DFT results

Q: What does LDA (VWN) give for MgPb₂S₄Sn (P2/m, monoclinic)?
A: The theoretical Eg is 0.00 eV.

Q: What does r²SCAN give for CdSSeZn (R3m, rhombohedral) (-1.5% [0001] uniaxial strain)?
A: The length of lattice vector a is 4.065 angstrom, the c-axis length is 20.00 angstrom, the density ρ is 5.026 g cm⁻³, the average nearest-neighbor distance is 2.451 angstrom, the shortest Se–neighbor distance in the first coordination shell is 2.426 angstrom and the longest Se–X distance (X = first-shell neighbor) is 2.588 angstrom.

Task: estimate the r²SCAN result for NaSSe₂Tl (Cm, monoclinic) (remark: doubtful).
Answer: mean electronic dielectric constant ε∞ 7.441 and directionally averaged long-wavelength refractive index 2.728

Task: estimate the r²SCAN result for I₅K₃Li₂ (Imm2, orthorhombic).
Answer: static dielectric constant ε0 5.4

Q: What does r²SCAN give for SrCd2Al3 (P6/mmm)?
A: The density ρ is 4.849 g cm⁻³, the average nearest-neighbor distance is 2.929 angstrom, the length of lattice vector a is 5.825 angstrom, the c-axis length is 4.584 angstrom and the mean Cd-site bond distance (CN = 6) is 2.843 angstrom.

Task: estimate the vdW-DF-cx result for SrPbP (P4/nmm).
Answer: DOS near EF (about ±0.2 eV) 0.258 states/eV per atom

Task: estimate the r²SCAN result for CuNiSiSr (R3m, rhombohedral) (remark: doubtful).
Answer: c-axis Drude plasma frequency 1.405 eV and c-axis resistivity scaling figure of merit (ρ0λ) 110.2 10⁻¹⁶ Ω m²

Task: estimate the rev-vdW-DF2 result for GeHf₄Si (I422, tetragonal).
Answer: average volume per atom 19.0 Å³ per atom